Relaxed structures from a DFT study of B on Al's site next to Li on Al's site in AlN (P63mc)

They can include metastable forms, forms that only their symmetry keeps from distorting, and reference structures, such as a clean host or a free molecule. Many lattices were held, and may come from another functional. Learned potentials proposed many of the starting structures, and made any amorphous part.

A supercell with the defect (34 Al, 1 B, 1 Li and 36 N atoms, charge -2), relaxed in r2SCAN:
72
Lattice="-7.7678 -2.6908 -4.9789 7.7678 2.6908 -4.9789 4.6607 -8.0725 4.9789" pbc="T T T"
N -1.55 -0.895 -8.066
N 1.581 -0.904 -8.057
Al 0.017 -1.789 -7.425
N -1.557 -4.511 -5.604
N 1.587 -4.451 -5.554
N 4.665 -4.511 -5.562
N -0.089 -1.853 -5.594
N -3.129 -1.802 -5.612
N 3.443 -1.747 -5.523
N 4.667 0.704 -5.509
Al 1.569 -6.263 -4.973
Al 4.654 -6.295 -4.972
Al -3.095 -3.59 -4.997
Al -0.007 -3.564 -4.986
Al 3.16 -3.509 -4.972
B 4.643 -0.952 -4.969
Al -1.539 -0.925 -4.991
Li 1.596 -0.873 -4.964
Al 6.197 1.73 -4.973
N 4.676 -0.905 -3.268
N -4.661 -6.251 -3.058
N -1.558 -6.266 -3.065
N 1.555 -6.271 -3.07
N 4.647 -6.284 -3.081
N 7.793 -6.284 -3.077
N -3.091 -3.582 -3.121
N -0.016 -3.602 -3.064
N 3.113 -3.592 -3.073
N 6.213 -3.604 -3.072
N -1.573 -0.908 -3.066
N 7.777 -0.901 -3.082
N 1.55 -0.892 -2.939
Al 3.101 -1.765 -2.561
Al -3.115 -7.174 -2.479
Al -0.003 -7.175 -2.491
Al 3.106 -7.186 -2.48
Al 6.217 -7.182 -2.452
Al 1.551 -4.47 -2.488
Al 4.653 -4.495 -2.472
Al 7.772 -4.498 -2.473
Al -3.104 -1.837 -2.452
Al 0.023 -1.781 -2.503
Al 6.205 -1.787 -2.538
Al 9.326 -1.774 -2.476
Al 4.663 0.872 -2.549
Al -1.585 -4.462 -2.446
Al -4.614 -4.442 -2.402
N -1.556 -9.845 -0.572
N 3.088 -7.175 -0.579
N -0.017 -7.146 -0.584
N 6.206 -7.046 -0.629
N 1.533 -4.47 -0.581
N 4.637 -4.474 -0.572
N 7.802 -4.493 -0.573
N 10.86 -4.52 -0.586
N -0.005 -1.798 -0.578
N 3.139 -1.791 -0.619
N -1.662 -4.405 -0.523
Al 0.001 -8.965 -0.002
Al 7.76 -6.354 -0.001
Al 1.548 -6.266 0.008
Al 4.678 -6.294 -0.001
Al -1.591 -6.247 0.007
Al -0.039 -3.569 0.012
Al 3.101 -3.559 0.01
Al 6.216 -3.602 -0.003
Al 1.571 -0.898 -0.033
N 1.552 -6.268 1.911
N 4.648 -6.273 1.912
N 7.768 -6.272 1.904
Al 3.105 -7.189 2.489
Al 6.211 -7.2 2.483

A supercell with the defect (34 Al, 1 B, 1 Li and 36 N atoms, charge -2), relaxed in HSE06:
72
Lattice="-7.7678 -2.6908 -4.9789 7.7678 2.6908 -4.9789 4.6607 -8.0725 4.9789" pbc="T T T"
N -1.55 -0.895 -8.065
N 1.582 -0.905 -8.057
Al 0.017 -1.789 -7.425
N -1.558 -4.512 -5.605
N 4.664 -4.511 -5.562
N 1.587 -4.45 -5.553
N -0.089 -1.852 -5.594
N -3.13 -1.802 -5.613
N 3.448 -1.744 -5.521
N 4.669 0.691 -5.504
Al 1.569 -6.262 -4.973
Al 4.653 -6.296 -4.972
Al -3.095 -3.59 -4.998
Al -0.008 -3.564 -4.986
Al 3.162 -3.505 -4.973
Al -1.54 -0.926 -4.991
Li 1.598 -0.875 -4.966
B 4.653 -0.947 -4.968
Al 6.197 1.728 -4.973
N 4.678 -0.905 -3.279
N -4.661 -6.251 -3.058
N -1.559 -6.265 -3.063
N 1.555 -6.271 -3.069
N 4.647 -6.284 -3.081
N 7.794 -6.285 -3.076
N -3.092 -3.582 -3.122
N -0.018 -3.602 -3.062
N 3.113 -3.592 -3.073
N 6.213 -3.605 -3.072
N -1.574 -0.908 -3.064
N 7.777 -0.901 -3.082
N 1.551 -0.891 -2.941
Al 3.103 -1.764 -2.567
Al 4.663 0.871 -2.551
Al -3.116 -7.173 -2.479
Al -0.003 -7.175 -2.491
Al 3.105 -7.186 -2.48
Al 6.216 -7.182 -2.453
Al 1.551 -4.469 -2.489
Al 4.653 -4.495 -2.472
Al 7.772 -4.498 -2.473
Al -3.103 -1.839 -2.45
Al 0.024 -1.781 -2.503
Al 6.204 -1.786 -2.54
Al 9.326 -1.774 -2.476
Al -1.587 -4.461 -2.444
Al -4.613 -4.441 -2.399
N -1.556 -9.845 -0.571
N 3.087 -7.176 -0.578
N -0.019 -7.144 -0.583
N 6.206 -7.048 -0.629
N 1.531 -4.47 -0.581
N 4.636 -4.474 -0.571
N 7.803 -4.495 -0.572
N 10.859 -4.522 -0.586
N -0.004 -1.798 -0.578
N 3.14 -1.791 -0.622
N -1.671 -4.398 -0.518
Al 0 -8.965 -0.002
Al 7.76 -6.358 -0.001
Al 1.548 -6.266 0.009
Al 4.678 -6.294 -0.001
Al -1.594 -6.245 0.007
Al -0.041 -3.568 0.012
Al 3.1 -3.558 0.009
Al 6.216 -3.603 -0.003
Al 1.573 -0.898 -0.033
N 1.552 -6.268 1.912
N 4.648 -6.273 1.912
N 7.768 -6.272 1.904
Al 3.104 -7.189 2.489
Al 6.211 -7.2 2.483

A supercell with the defect (34 Al, 1 B, 1 Li and 36 N atoms, charge -2), relaxed in PBEsol:
72
Lattice="-7.7678 -2.6908 -4.9789 7.7678 2.6908 -4.9789 4.6607 -8.0725 4.9789" pbc="T T T"
N -1.547 -0.895 -8.064
N 1.582 -0.906 -8.064
Al 0.02 -1.788 -7.426
N -1.556 -4.512 -5.605
N 1.587 -4.45 -5.552
N 4.661 -4.511 -5.561
N -3.127 -1.802 -5.614
N -0.076 -1.847 -5.588
N 3.443 -1.737 -5.515
N 4.67 0.683 -5.5
Al 1.57 -6.262 -4.972
Al 4.652 -6.296 -4.973
Al -3.093 -3.589 -4.998
Al -0.007 -3.565 -4.985
Al 3.158 -3.503 -4.974
Al -1.538 -0.925 -4.99
Li 1.602 -0.878 -4.966
B 4.655 -0.941 -4.967
Al 6.197 1.728 -4.974
N 4.68 -0.903 -3.285
N -1.559 -6.264 -3.062
N 1.555 -6.271 -3.068
N 4.648 -6.286 -3.08
N 7.794 -6.286 -3.075
N -4.663 -6.248 -3.058
N -3.094 -3.583 -3.122
N -0.02 -3.604 -3.062
N 3.113 -3.593 -3.073
N 6.213 -3.604 -3.07
N -1.576 -0.909 -3.064
N 7.777 -0.899 -3.081
N 1.551 -0.891 -2.951
Al 3.107 -1.763 -2.573
Al 4.665 0.869 -2.551
Al -3.118 -7.172 -2.479
Al -0.003 -7.174 -2.49
Al 3.106 -7.186 -2.479
Al 6.216 -7.185 -2.455
Al 1.551 -4.469 -2.488
Al 4.653 -4.497 -2.471
Al 7.771 -4.499 -2.472
Al 0.023 -1.782 -2.508
Al 6.203 -1.785 -2.54
Al 9.326 -1.774 -2.475
Al -1.589 -4.462 -2.441
Al -4.617 -4.44 -2.396
Al -3.104 -1.84 -2.448
N -1.555 -9.844 -0.574
N 3.086 -7.176 -0.576
N -0.021 -7.142 -0.582
N 6.206 -7.06 -0.626
N 1.531 -4.469 -0.58
N 4.636 -4.477 -0.569
N 7.803 -4.5 -0.569
N 10.858 -4.524 -0.585
N -0.003 -1.797 -0.583
N 3.143 -1.79 -0.629
N -1.679 -4.392 -0.514
Al 0.001 -8.964 -0.003
Al 7.763 -6.361 -0.001
Al 1.546 -6.265 0.01
Al 4.677 -6.297 0
Al -1.597 -6.242 0.007
Al -0.041 -3.568 0.011
Al 3.099 -3.556 0.009
Al 6.217 -3.605 -0.002
Al 1.574 -0.898 -0.04
N 1.551 -6.268 1.914
N 4.647 -6.272 1.913
N 7.77 -6.271 1.905
Al 3.103 -7.189 2.489
Al 6.211 -7.198 2.479

A supercell with the defect (34 Al, 1 B, 1 Li and 36 N atoms, charge -2), relaxed in RPBE:
72
Lattice="-7.7678 -2.6908 -4.9789 7.7678 2.6908 -4.9789 4.6607 -8.0725 4.9789" pbc="T T T"
N -1.547 -0.895 -8.064
N 1.582 -0.906 -8.063
Al 0.02 -1.788 -7.424
N -1.555 -4.512 -5.605
N 4.661 -4.51 -5.561
N 1.587 -4.45 -5.551
N -3.126 -1.801 -5.613
N -0.069 -1.843 -5.586
N 3.433 -1.734 -5.514
N 4.669 0.688 -5.501
Al 1.57 -6.262 -4.972
Al 4.652 -6.297 -4.973
Al -3.094 -3.589 -4.998
Al -0.007 -3.564 -4.985
Al 3.157 -3.503 -4.974
Al -1.536 -0.925 -4.991
Li 1.604 -0.881 -4.968
B 4.65 -0.941 -4.967
Al 6.196 1.729 -4.975
N 4.679 -0.903 -3.28
N -1.559 -6.264 -3.063
N 1.555 -6.271 -3.068
N 4.649 -6.286 -3.08
N 7.794 -6.286 -3.076
N -4.663 -6.248 -3.058
N -3.094 -3.583 -3.122
N -0.02 -3.604 -3.062
N 3.113 -3.593 -3.072
N 6.213 -3.604 -3.07
N -1.576 -0.909 -3.065
N 7.776 -0.899 -3.081
N 1.551 -0.891 -2.959
Al 3.105 -1.763 -2.572
Al 4.665 0.87 -2.55
Al -3.118 -7.172 -2.479
Al -0.003 -7.174 -2.49
Al 3.106 -7.186 -2.479
Al 6.217 -7.185 -2.453
Al 1.55 -4.469 -2.488
Al 4.653 -4.497 -2.471
Al 7.771 -4.499 -2.472
Al 0.024 -1.781 -2.509
Al 6.203 -1.785 -2.539
Al 9.325 -1.774 -2.475
Al -1.588 -4.462 -2.442
Al -4.618 -4.44 -2.397
Al -3.104 -1.839 -2.448
N -1.555 -9.844 -0.574
N 3.087 -7.176 -0.576
N -0.021 -7.142 -0.582
N 6.206 -7.066 -0.623
N 1.531 -4.469 -0.579
N 4.636 -4.477 -0.569
N 7.803 -4.499 -0.569
N 10.859 -4.524 -0.585
N -0.003 -1.797 -0.583
N 3.142 -1.79 -0.628
N -1.677 -4.395 -0.516
Al 0.002 -8.964 -0.003
Al 7.762 -6.36 -0.002
Al 1.547 -6.265 0.009
Al 4.679 -6.298 -0.001
Al -1.596 -6.243 0.006
Al -0.041 -3.568 0.01
Al 3.099 -3.557 0.009
Al 6.217 -3.605 -0.002
Al 1.574 -0.898 -0.038
N 1.551 -6.268 1.914
N 4.647 -6.272 1.913
N 7.769 -6.271 1.905
Al 3.104 -7.189 2.489
Al 6.211 -7.2 2.478
